4H-SiC, Al–Al complex (Al_{Si}–Al_{Si}), 4H polytype, charge -1, spin 1/2, on the hexagonal site of Si and the hexagonal site of Si, about Cs symmetry, nucleus: C with 2 Si at 1.83 to 1.84 Å and 2 Al at 2.00 Å, with the most spin
functional: DD-PBE0 on HSE06 geometries
¹³C isotropic hyperfine parameter a_iso: 20.1 MHz
b(¹³C) (where A∥ = a + 2b): 31.2 MHz
Voronoi spin population of the atom: 0.316 electrons

cubic C (space group Fd3̄m), As–C complex (As_{C}–Cᵢ), charge +2, spin 1/2, about Cs symmetry, nucleus: C with 3 C at 1.31 to 1.43 Å, part of the defect and with the most spin
functional: DD-PBE0 on HSE06 geometries
¹³C isotropic hyperfine parameter a_iso: 109 MHz
b(¹³C) (where A∥ = a + 2b): 67.8 MHz
Voronoi spin population of the atom: 0.571 electrons